First-principles data

Within HSE, Vac$_{Hf}$[0] (12-fold site) in hafnium selenide (Hf$_5$Se$_4$) (space group I4/m, No. 87) (27-atom simulation cell, Hf-rich chemical potentials) (remark: doubtful: it includes the strain energy of another functional's geometry) is found to have a formation enthalpy of 1.35 eV. Within r²SCAN+D3(BJ), Vac$_{Te}$[0] (next to 4 Zn) in Cd$_4$Zn$_4$S$_5$Te$_3$ (space group P3m1, No. 156) (supercell size: 48 atoms, reference: pure elements) (remark: doubtful: it includes the strain energy of another functional's geometry) is found to have a formation enthalpy of 3.68 eV. Within GGA-PBEsol, Mg$_{i}$[0] in Mg-Al compound Mg$_5$Al$_9$ (space group R$\bar{3}$m, No. 166) (56-atom simulation cell, Mg-rich chemical potentials) is found to have a formation enthalpy of 0.63 eV. A neutral In vacancy in InAl5P2As4 (space group P3m1) (48-atom cell, from the pure elements) was studied in SevenNet-l3i5+D3(BJ) (machine-learned potential), where its formation enthalpy equals 0.80 eV. Vac$_{Ge}$[0] (3-fold site) in Ge$_2$SbSe$_3$ (space group P$\bar{1}$, No. 2) (supercell size: 36 atoms, reference: pure elements) was studied in DFT-LDA (remark: doubtful: it includes the strain energy of another functional's geometry), where its formation enthalpy equals 1.23 eV. Vac$_{Sn}$[0] (site 1 of 2) in Cs-K-Cd-Sn compound CsKCdSn (space group Amm2, No. 38) (supercell size: 32 atoms, reference: pure elements) was studied in HSE (remark: doubtful: it includes the strain energy of another functional's geometry), where its formation enthalpy equals 1.32 eV. Vac$_{N}$[0] (site 3 of 3) in Hf$_3$CN$_2$ (space group P4/mmm, No. 123) (supercell size: 48 atoms, reference: pure elements) was studied in PET-OMAD-S (machine-learned potential), where its formation enthalpy equals 4.10 eV. Y$_{Mg}$[0] in magnesium lanthanum yttrium oxide (MgLa$_2$YO) (space group P4/mmm, No. 123) (supercell size: 40 atoms, reference: pure elements) was studied in TM (remark: doubtful: it includes the strain energy of another functional's geometry), where its formation enthalpy equals 0.41 eV. Vac$_{Te}$[0] (site 1 of 4) in HfZrSe$_2$Te$_2$ (space group Pm, No. 6) (supercell size: 24 atoms, reference: pure elements) was studied in vdW-DF-cx (remark: doubtful: it includes the strain energy of another functional's geometry), where its formation enthalpy equals 3.33 eV. A neutral Se vacancy (site 3 of 3) in Sc6PtSe5 (space group C2/m) (36-atom cell, from the pure elements) was studied in HSE (remark: doubtful: it includes the strain energy of another functional's geometry), where its formation enthalpy equals 4.47 eV. Zn$_{Rh}$[0] in Sc-Rh-Zn-Ga compound Sc$_2$Rh$_4$ZnGa (space group P4/mmm, No. 123) (supercell size: 32 atoms, reference: pure elements) was studied in PET-MAD-S 1.6 (machine-learned potential), where its formation enthalpy equals 1.25 eV. Within r²SCAN+rVV10, O$_{i}$[0] in cadmium iron oxide (CdFe$_2$O$_4$) (space group I4$_1$/amd, No. 141) (supercell size: 28 atoms, reference: pure elements) is found to have a formation enthalpy of 1.38 eV. Within OFR2, Y$_{Ag}$[0] in Ca-Y-Ag compound CaY$_2$Ag$_6$ (space group P6/mmm, No. 191) (supercell size: 27 atoms, reference: pure elements) (remark: doubtful: it includes the strain energy of another functional's geometry) is found to have a formation enthalpy of 0.82 eV. Va$_{C}$[0] (next to 3 Nb and 3 V) in Nb$_4$VC$_2$N$_3$ (space group P3m1, No. 156) (supercell size: 40 atoms, reference: pure elements) was studied in GAM (remark: doubtful: it includes the strain energy of another functional's geometry), where its formation enthalpy equals 0.60 eV. Within r²SCAN+rVV10, a neutral Ga-on-As antisite (site 3 of 3) in Ga6AlAs7 (space group R3) (42-atom cell, from the pure elements) (remark: doubtful: it includes the strain energy of another functional's geometry) is found to have a formation enthalpy of 2.54 eV. Pt$_{Al}$[0] in Ru-Pt-Al compound RuPtAl$_2$ (space group P4/mmm, No. 123) (supercell size: 32 atoms, reference: pure elements) was studied in GGA-PBEsol, where its formation enthalpy equals 2.42 eV.